DFT results

When an O atom (neighbours Ga at 1.80 Å (which has 4 O), Zn at 1.93 Å (4 O), In at 2.21 Å (6 O)) in amorphous InGaZnO4 (cooled at 3 K/ps) (defect-free, quenched sample 2, rearranged to a lower form, 1 eV broadening, energy scale calibrated to ZnO's measured peak) is calculated with LAK with a full core hole on r²SCAN geometries (remark: not checked against measurements; a learned potential made the glass), the O K-edge absorption intensity at the top of peak 1 of 3 (as a cross section) is 1.06 Mb, the oxygen K-edge photoabsorption cross section at peak 2 of 3 is 0.70 Mb and the σ_peak (O K-edge XAS, peak 3 of 3) is 0.44 Mb.